First-principles data

r²SCAN+rVV10 gives polar orthorhombic HfO2 with C substituting for 6.25% of the cations (mechanically free, single Hf30C2O64 SQS, monodomain, long axis as 1, polarization as 3, sign of P taken from the fluorite reference) (remark: not checked against measurements) a piezoelectric constant e33 of -0.73 C/m², a piezoelectric constant e31 of -1.28 C/m², a piezoelectric constant e32 of -1.11 C/m², a piezoelectric constant e15 of -0.20 C/m² and a piezoelectric constant e24 of 0.50 C/m².